DFT results

* CH2C(C)C(C)CH2(a) → CH2C(C)CC(a) + CH2(a), RuAl(110), Al/Ru termination: r2SCAN+rVV10//rev-vdW-DF2 (remark: the same calculation in rev-vdW-DF2 missed its lab check; the slab's lower magnetic state isn't used) barrier height from the adsorbed reactant to the transition state 1.40 eV
* barium-doped Hf0.5Zr0.5O2, monoclinic P21/c polymorph, 6.25% cation-site substitution, 3.12% of O sites vacant as compensation, 0% biaxial strain relative to the polar phase's (111) plane, lowest-energy orientation for this phase, one Hf15Zr15Ba2O62 SQS cell: r²SCAN (remark: not checked against measurements) smallest pseudocubic lattice constant 5.147 Å, middle pseudocubic lattice parameter 5.186 Å, longest edge of the pseudocubic cell 5.467 Å
* monoclinic hafnium(IV) oxide (space group P2_1/c, no. 14), silicon substitutional on hafnium adjacent to a tungsten substitutional on hafnium, spin state with total moment 1 μB for defect charge -1 and 2 μB for defect charge -2, metastable form of the defect at charge -2: r²SCAN (remark: may be a broken-symmetry spin state; such values missed their lab check) Franck–Condon shift d_FC in charge state -1, from the geometry of charge state -2 1.02 eV, Huang–Rhys factor in charge state -1, starting from the geometry of charge state -2 19, effective phonon energy at charge -1, -1/-2 configuration coordinate 46 meV, Franck–Condon shift d_FC in charge state -2, from the geometry of charge state -1 0.78 eV, Huang–Rhys factor in charge state -2, starting from the geometry of charge state -1 16, effective phonon energy at charge -2, -1/-2 configuration coordinate 40 meV
* (0001) surface of α-quartz SiO2 with 9.7 geminal silanols per nm², after 6.3 OH/nm² have been substituted by F, one impact of a neutral 50 eV Ar atom, incidence along the surface normal, lateral distance 0.42 Å to an F at the top and 1.70 Å to a H 0.1 Å below the top, slab temperature 0 K: PBEsol on r2SCAN geometries (remark: not checked against measurements; a longer run might end differently; one trajectory, not a mean) total-energy difference, final state (relaxed slab, departed species at rest) minus initial state (undisturbed slab, free projectile) 0.28 eV
* elemental silicon, substitutional carbon atom adjacent to a substitutional nitrogen atom, N↑ − N↓ equivalent to 1 μB at q = 0 and 0 μB at q = -1: HSE (remark: from an extrapolated curve; such barriers missed their lab check, and real ones can be far lower) classical hole capture barrier at charge -1 from the configuration coordinate diagram 0.69 eV
* clean β-Ga2O3 (010) surface, ordered monolayer of the amine C12H27N (R-NH2 → RNH2*, R = dodecyl), 1.46 molecules per square nanometre, with 1 in the computational cell: rev-vdW-DF2 (remark: this kind of calculation missed its lab check; such changes were mostly too negative) ΔWF upon coating (vacuum-level offset, band bending not included) -0.93 eV
* reaction AlH(hfac)* → Al(hfac)* + H* on Ir(111), hfac: hexafluoroacetylacetonate: harmonic transition-state theory on r2SCAN+rVV10//rev-vdW-DF2 (remark: the same calculation in rev-vdW-DF2 missed its lab check on barriers; a bond is so stretched that an adsorbate may be little more than its pieces; no saddle was found on the path) log10 k_fwd (s⁻¹) at 200 °C 11.7, log10 k_fwd (s⁻¹) at 300 °C 12.0, log10 k_fwd (s⁻¹) at 400 °C 12.3
* a-Ga-Zn-O (cation ratio Ga:Zn = 5:1), Ga atom (bonded to 4 O at 1.80 to 1.90 Å) (the lower in coupling of 2 such), defect-free, melt-quenched sample 3: r2SCAN with semicore states (remark: such values missed their lab check; a learned potential made the glass) ⁷¹Ga quadrupolar coupling constant C_Q -16.5 MHz